* SrNbO3 [Pnma]: HSE06 calculated band gap 0.00 eV
* ordered In$_{0.25}$Ga$_{0.75}$As$_{0.75}$Sb$_{0.25}$ [Cm], (0 1 0)-oriented surface, thickness t = 10.4 Å: HSE06+D3(BJ)-ATM calculated band gap 1.22 eV